Calculations on Nb diffusing by the vacancy mechanism in HfN (Fm3̄m, no. 225) (replacing hafnium, with a hafnium-site vacancy as its partner) with r2SCAN meta-GGA yield a net atomic charge of Nb from Bader analysis, lowest-energy state of 1.45 e, a local magnetic moment on Nb in the most stable configuration of 0 Bohr magnetons, a defect-induced volume change upon relaxation, lowest-energy state of -4.2 Å3 and a d_min(Nb-N) in the lowest-energy configuration of 2.27 Å.